formula	system	theory	remark	result
amorphous-phase In2O3	In atom (neighbours O at 2.17, 2.18, 2.20, 2.24 and 2.26 Å; nearest metal In at 3.17 Å; 1.98 Å from the defect) at an O vacancy (charge +1; the missing O was bonded to 3 In; nearest metals In at 1.9 Å, In at 2.0 Å, In at 2.9 Å, In at 3.6 Å and In at 3.7 Å)	HSE06 on r2SCAN geometries	not checked against measurements; a learned potential made the glass; it may ionize in a larger cell; this method's Ga and In couplings were 30 to 70% too small in two measured radicals; the isotropic part lacks core polarization; this form is never the stable one in HSE06	isotropic ¹¹⁵In HFCC 1460 MHz; principal hyperfine parameter Aii of ¹¹⁵In (smallest in magnitude) 1419 MHz; principal value of A(¹¹⁵In) with the second-largest magnitude 1422 MHz; largest-magnitude eigenvalue of the In-115 hyperfine matrix 1539 MHz
Cl-covered Si(001)-2×1	reaction Ge2H6(g) + Cl* → GeH3* + GeH3Cl(g) (exchange with a surface group; the two bonds swap partners) at a surface Ge atom next to Si, 2.36 nm² surface cell	r2SCAN+rVV10	not checked against measurements	adsorption energy before reaction (negative if bound) -0.23 eV; net reaction energy including product desorption, from separated reactants to separated products -0.28 eV; reaction energy from separated reactants to adsorbed products, before desorption -0.21 eV
amorphous-phase InGaZnO4	Zn atom (bonded to 5 O; to 4 O without the defect; 3.71 Å from the defect) at an O vacancy holding one H (charge -1; as H on metal; the missing O was bonded to 1 In and 2 Ga; nearest metals Ga at 1.5 Å, Zn at 1.6 Å, Zn at 2.3 Å, Ga at 2.5 Å and Ga at 3.0 Å)	HSE06 on r2SCAN geometries	such values missed their lab check; a learned potential made the glass; metals trap two of the electrons, and in HSE06 such forms are almost never as stable as charge +1	C_Q(⁶⁷Zn) 21.9 MHz
clean W(110)	reaction HfCp(NMe2)3 → C11H22HfN3* + H* (by C-H scission; HfCp(NMe2)3 = (cyclopentadienyl)tris(dimethylamido)hafnium) at a full inhibitor layer of methanesulfonic acid (bound by MeSO3H → CH3SO3* + ½ H2; 6.1 per nm²), less one molecule per cell,, 10 Pa gas pressure, 1.48 nm² cell	transition-state theory on r2SCAN+rVV10	not checked against measurements; a lower path may exist; the inhibitors move aside, over an unknown barrier; with estimated vibrations	Arrhenius activation energy at 250 °C, relative to the adsorbed state 2.30 eV; log10 of the pre-exponential factor for the reaction from the adsorbed state in s⁻¹ at 250 °C 8.2; log k (base 10, k in s⁻¹) for the surface reaction from the adsorbed state at 250 °C -13.9; log10(k_−1/s⁻¹) for the reverse step at 250 °C 8.9; log10 of the reactive uptake coefficient at 250 °C -25.8
tetragonal WSi2(112) slab, Si-terminated, with adsorbed atomic H	-	rev-vdW-DF2	-	total net Bader charge summed over the adsorbate atoms -0.62 e; ΔΦ (after minus before adsorption) at one adsorbate per 1.24 nm² 0.00 eV; upper end of the adsorbate's harmonic vibrational spectrum 2017 cm^-1
reaction in water of the OH⁻ anion with the silicon nitride model compound Si(NH2)2(OH)-NHSiH3 to break the Si–N bond	3 additional explicit H₂O, etchant at 1 mol L⁻¹, associative reaction path	ωB97M-V/C-PCM//B3LYP-D4	this method missed its lab check	relative Gibbs energy of the pre-reactive complex (25 °C, separated reactants as zero) 0.7 kJ mol⁻¹; free energy of the Si–O bond-forming transition state TS1 relative to the isolated reactants at 25 °C 51.6 kJ mol⁻¹; Gibbs free energy at 25 °C of adduct intermediate Int1 referenced to the infinitely separated reactants 26.8 kJ mol⁻¹; ΔG‡(TS2, H transfer) measured from the separated reactants at 25 °C 61.3 kJ mol⁻¹; relative Gibbs energy of the adduct INT2 (25 °C, separated reactants as zero) 60.9 kJ mol⁻¹; ΔG(separated reactants → product complex) at 25 °C -20.9 kJ mol⁻¹
gaseous ZrI4	name: zirconium tetraiodide	ωB97M-V//ωB97X-D3(BJ)	-	cation energy change on optimisation from the neutral molecule's geometry -0.42 eV; change in anion energy upon geometry optimization from the neutral structure -0.43 eV
lone Ga atom on a substrate-free pristine 1T-HfS2 single layer	-	r2SCAN+rVV10	not checked against measurements; may not be converged	barrier to cross the sheet from its landing position 4.31 eV